According to r2SCAN+rVV10, single Ni atom on freestanding 1T-HfSe₂ monolayer with two Se vacancies at nearest sites on opposite faces (where the atom settles on the sheet) (remark: the spin state depends on the k-mesh) has a Hirshfeld atomic spin moment, Ni of 0.03 μB and a net spin moment of 2 μB.